With PBEsol ΔSCF on r²SCAN+rVV10 geometries, we obtain for an O atom (in ClMoO2; bonded to Mo; accepting an H bond from O; one of 2 alike) of the adsorbed product of the step O-H* + MoO2Cl2 → O-MoO2Cl* + HCl on hydroxylated rutile SnO2(110), with 4.7 terminal OH and 4.7 bridging OH per nm² (coverage 0.78 per nm²) (remark: not checked against measurements; the product may have lower forms) an O 1s binding energy minus that of O bonded to Mo in gaseous MoO$_{2}$Cl$_{2}$ of -2.49 eV.
With r²SCAN ΔSCF on r²SCAN+rVV10 geometries, we obtain for an O atom (bonded to C, and to Al and Ru of the surface) of intact adsorbed acetic acid on pristine RuAl (110) facet (surface concentration Γ = 1.00 nm⁻²) (remark: not checked against measurements) a ΔBE(O 1s) vs. O bonded to C in AcOH(g) (adsorbate-free surface work function Φ added) of -1.98 eV, an initial-state term of ΔE$_{B}$(O 1s) relative to O attached to C in AcOH gas, after adding the work function Φ of the adsorbate-free surface of 1.98 eV and a core-hole screening part of the O 1s CLS relative to O bonded to C in an isolated AcOH molecule, with the pre-adsorption surface work function added to the binding energy of -3.96 eV.
Calculations on an O atom (neighbours Ga at 1.81 Å (which has 4 O), Zn at 1.98 Å (4 O), Ga at 2.04 Å (5 O); 2.53 Å from the defect) at interstitial H (charge -1; as H on metal; nearest metals Zn at 1.7 Å, Zn at 1.7 Å, Zn at 2.4 Å, Zn at 3.1 Å and In at 3.1 Å) in amorphous In-Ga-Zn-O (In:Ga:Zn = 1:3:2) with LAK ΔSCF on r²SCAN geometries (remark: not checked against measurements; a learned potential made the glass; usually not the lowest form at this charge; without the cell's charged background, about 0.2 eV higher per unit of positive charge) yield an O 1s core-level binding energy shift relative to the O average in the defect-free film of -0.05 eV.
With r²SCAN ΔSCF, we obtain for an O atom (neighbours Ga at 1.84 Å (which has 4 O), Ga at 1.86 Å (5 O), Zn at 1.92 Å (5 O)) in amorphous In-Ga-Zn-O (In:Ga:Zn = 2:3:1) (non-defective cell, melt-quench realization 2) (remark: not checked against measurements; a learned potential made the glass) an O 1s core-level binding energy shift relative to the O average in the defect-free film of -0.09 eV.
With RPBE ΔSCF on r²SCAN+rVV10 geometries, we obtain for an O atom (bonded to C and Si, and to Al of the surface; O-C 1.45 Å, O-Si 1.74 Å, O-surface Al 2.07 Å) of intact adsorbed Si(OEt)4 on pristine NiAl (110) facet (surface concentration Γ = 1.08 nm⁻²) (remark: not checked against measurements; partly dissociated, with a bond stretched by over 18%) a core-level O 1s binding-energy shift (relative to O bonded to C and Si in gaseous Si(OEt)4, after adding the adsorbate-free surface's work function) of -0.34 eV.
Calculations on an O atom (bonded to 1 Al at 1.82 Å, 1 Ga at 1.90 Å and 1 In at 2.27 Å; bonded to the added Al; 6.5 Å into the amorphous InGaZnO4 from the interface) at Al on Ga's site with added H (charge +1; 6.1 Å into the amorphous InGaZnO4 from the interface) in a stack of amorphous HfO$_{2}$/amorphous InGaZnO$_{4}$ heterostructure with PBEsol ΔSCF on HSE06 geometries (remark: atoms' shifts narrowly missed their lab check; one small model of the interface) yield a ΔBE(O 1s) vs. the interior mean of defect-free amorphous InGaZnO$_{4}$ of 1.12 eV, an O 1s initial-state shift with respect to the average binding energy in the interior of the amorphous InGaZnO$_{4}$ without the defect of 0.90 eV and a core-hole relaxation contribution to the O 1s chemical shift vs. the defect-free a-InGaZnO$_{4}$ interior average of 0.22 eV.
Calculations on a nitrogen–vacancy defect pair (N$_{\mathrm{O}}$–v$_{\mathrm{O}}$) in monoclinic hafnium(IV) oxide (P2$_{1}$/c, no. 14) (charge +3, on the O site with 3 Hf at 2.04 to 2.14 Å, atom: O with 1 N at 1.53 Å and 2 Hf at 2.06 to 2.17 Å, 1.5 Å from the defect) with PBEsol ΔSCF on r²SCAN geometries (remark: such values missed their lab check) yield an O 1s BE shift referenced to the same crystallographic site in the pristine host of 2.09 eV and an O 1s XPS chemical shift vs. the mean of all oxygen sites in the defect-free crystal of 1.86 eV.
Calculations on Ag on Si's site in α-quartz SiO2 (P3221) (charge -1, atom: O with 1 Si at 1.60 Å and 1 Ag at 1.97 Å, 2.0 Å from the defect) with r²SCAN ΔSCF (remark: such values missed their lab check) yield an O 1s BE shift vs. pristine crystal of -2.92 eV, an O 1s initial-state CLS vs. defect-free bulk of -1.61 eV and a ΔE$_{B}$(O 1s) due to final-state effects (vs. the pristine host) of -1.31 eV.
Calculations on an O atom (neighbours Zn at 1.92 Å (which has 4 O), In at 2.12 Å (6 O), In at 2.17 Å (6 O); 2.61 Å from the defect) at interstitial H (charge -1; as H on metal; nearest metals Zn at 1.7 Å, In at 1.7 Å, Zn at 2.5 Å, In at 3.1 Å and In at 3.3 Å) in amorphous In-Ga-Zn-O (In:Ga:Zn = 5:1:3) with LAK ΔSCF on r²SCAN geometries (remark: not checked against measurements; a learned potential made the glass; usually not the lowest form at this charge; without the cell's charged background, about 0.2 eV higher per unit of positive charge) yield an O 1s core-level binding energy shift relative to the O average in the defect-free film of -0.94 eV.
Calculations on an O atom (neighbours Zn at 2.07 Å (which has 4 O), In at 2.15 Å (5 O), In at 2.26 Å (5 O), In at 2.35 Å (6 O)) in amorphous In-Ga-Zn oxide (In:Ga:Zn = 2:1:1) (defect-free, quenched sample 5) with r²SCAN ΔSCF (remark: not checked against measurements; a learned potential made the glass) yield an O 1s core-level binding energy shift relative to the O average in the defect-free film of -0.08 eV.
With r²SCAN ΔSCF on r²SCAN+rVV10 geometries, we obtain for an O atom (bonded to H and C; donating an H bond to O) of intact adsorbed acetic acid on non-crystalline InGaZnO$_{4}$ carrying 6.9 OH per nm² of surface (surface concentration Γ = 0.86 nm⁻²) (remark: not checked against measurements; one small patch, and a learned potential made the glass; the surface is metastable, as it has a lower form) an O 1s core-level shift with respect to the O atom bound to H and C in gaseous AcOH of -1.83 eV, an initial-state part of the O 1s shift (relative to O bonded to H and C in gaseous AcOH) of -0.03 eV and a final-state (screening) part of the O 1s shift (relative to O bonded to H and C in gaseous AcOH) of -1.80 eV.
With r²SCAN ΔSCF, we obtain for an O atom (of a hydroxyl; neighbours In at 2.10 Å (which has 5 O), In at 2.13 Å (5 O); H at 1.014 Å; 1.01 Å from the defect) at interstitial H (charge -1; as a hydroxyl; nearest metals In at 2.4 Å, In at 2.4 Å, In at 2.5 Å, In at 2.9 Å and Ga at 3.0 Å) in amorphous In-Ga-Zn-O (In:Ga:Zn = 4:1:1) (remark: a learned potential made the glass; metals trap two of the electrons, and in HSE06 such forms are almost never as stable as charge +1; includes a lasting rearrangement of the glass; without the cell's charged background, about 0.2 eV higher per unit of positive charge) an O 1s core-level binding energy shift relative to the O average in the defect-free film of 1.21 eV.